rVV10 run on InAlSe3 (R3m, #160) finished: frequency of the lowest Γ-point optical mode (negative values denote imaginary frequencies) = 33.36 cm^-1
DFT (PBEsol) run on ordered InGaS0.5Te2.5(0 1 0) (Cm, #8), slab thickness = 6.2 Å (remark: doubtful: the cells may differ in a second way, such as a distortion that only some of them made, so their differences needn't come from the stated change) finished: valence band maximum below the vacuum level = 5.09 eV
r2SCAN meta-GGA run on Zr4VC2N3 (Imm2), neutral Zr vacancy (site 3 of 4), 30-atom cell finished: mean density of states in a window of roughly ±0.4 eV centred on EF = 0.299 states/eV per atom
DFT-LDA run on MgCu2SnTe4 (P-42m, #111), Cd_Cu defect, dopant: Cd, 12.5% finished: mean density of states in a window of roughly ±0.4 eV centred on EF = 0.190 states/eV per atom
r2SCAN+rVV10 run on VZnPt7 (Imm2, #44) finished: atomic volume = 14.7 Å³/atom
r2SCAN+SOC run on Ag3Al (C2/m, #12) finished: mean density of states in a window of roughly ±0.4 eV centred on EF = 0.269 states/eV per atom
r2SCAN+rVV10 run on LaScFe2O6 (R3, #146), neutral V_La defect, supercell size: 40 atoms finished: total magnetization of the cell = 37 Bohr magnetons, maximum local spin moment = 3.956 Bohr magnetons
Hartree-Fock run on ordered SrHf0.75Ti0.25O3 (P-1, #2), As_O defect (site 5 of 6), 1 in every 24 substituted finished: total magnetization of the cell = 1 Bohr magnetons, maximum local spin moment = 0.514 Bohr magnetons
mBEEF run on CsLiCdTe2 (I-4m2, #119) (remark: doubtful: it includes the strain energy of another functional's geometry) finished: ΔEf = -1.04 eV atom⁻¹
DFT (PBEsol) run on TiAlV2C4 (C2/m) finished: compression modulus = 280 GPa
r2SCAN meta-GGA run on FrK2As (Fm-3m), (110) surface, 8.8 Å film finished: valence band maximum below the vacuum level = 2.41 eV
PET-OMat-S (machine-learned potential) run on Sc3AuAl2 (P4/mmm, #123) finished: compression modulus = 81 GPa
TM run on body-centered cubic V(11-20), slab thickness = 10.7 Å finished: mean density of states in a window of roughly ±0.2 eV centred on EF = 1.618 states/eV per atom
r2SCAN meta-GGA run on ordered Cd0.6Hg0.4Te(1 0 0) (Imm2, #44), slab thickness = 9.2 Å finished: surface energy γ = 0.21 J m⁻²
rev-vdW-DF2 run on W3AgRh8 (P-1), middle pair (remark: doubtful: it includes the strain energy of another functional's geometry) finished: pairwise interaction energy ΔE_int (positive = repulsive) = -0.094 eV
TM run on cubic Sc2O3 (Ia-3, #206) (remark: doubtful: it includes the strain energy of another functional's geometry) finished: ΔEf = -3.63 eV atom⁻¹ [experiment: formation enthalpy -3.9604 eV/atom]
PET-OMat-S (machine-learned potential) run on CsAgRuBr3Cl3 (P1, #1) finished: transverse sound velocity vt of the polycrystalline aggregate = 0.950 km/s, Debye temperature derived from elastic moduli = 96.10 K
EAM (force field) run on Fe4Ni3(11-20) (R3m, #160), slab thickness = 6.2 Å finished: surface energy γ = 1.82 J m⁻²
r2SCAN meta-GGA run on SnWO5 (C2, #5), Al_Sn defect, 1 in every 4 substituted finished: total magnetization of the cell = 1 Bohr magnetons, maximum local spin moment = 0.707 Bohr magnetons
MACE-MPA-0 (machine-learned potential) run on Ta2Nb3Pt (Cmmm) finished: G_VRH = 56.15 GPa, Young's modulus E in the Hill approximation = 154.3 GPa, highest phonon frequency at q = 0 for the cell used in the calculation = 189.3 cm^-1, Poisson's ratio (Voigt–Reuss–Hill average) = 0.374, longitudinal wave speed cL in a polycrystal = 4.640 km/s, transverse sound velocity vt of the polycrystalline aggregate = 2.079 km/s
r2SCAN meta-GGA run on Mg5Ni (P-62m, #189), Co_Ni defect, 1 in every 6 substituted finished: mean density of states in a window of roughly ±0.4 eV centred on EF = 0.451 states/eV per atom, spin polarization P close to the Fermi level = -10.73 %, maximum local spin moment = 1.826 Bohr magnetons
PET-MAD-S 1.6 (machine-learned potential) run on Ir7Al (Immm, #71) finished: atomic volume = 14.1 Å³/atom
DFT (PBEsol) run on MnRuIn2Sn2 (P4212, #90) finished: volumetric mass density = 8.886 g cm⁻³, mean NN distance = 2.730 Å, a = 6.553 Å, c = 5.423 Å, average distance between Ru and its 10 nearest neighbours = 2.771 Å, average distance between Mn and its 10 nearest neighbours = 2.771 Å
PET-OMat-S (machine-learned potential) run on Sc3AuGa2 (P4/mmm, #123) finished: ΔEf = -0.66 eV atom⁻¹